Computed values

According to rev-vdW-DF2, Ti(CH3)Cl3 adsorbed on the Si-terminated (111) face of C54-type TiSi2 after preadsorption of 17.6 Ti atoms per nm² (1.36 nm² cell) (remark: the program warned about an electronic state; it may split as it lands) has a shortest adsorbate-surface Ti-Ti bond length of 2.69 Å, a d_min(C–Ti), adsorbate C to surface Ti of 2.18 Å, a d_min(Cl–Ti), adsorbate Cl to surface Ti of 2.46 Å, a length of the Ti–C bond in the adsorbed state of 2.30 Å, a length of the longest C-H bond within the adsorbed species of 1.12 Å and a length of the longest Ti-Cl bond within the adsorbed species of 2.68 Å.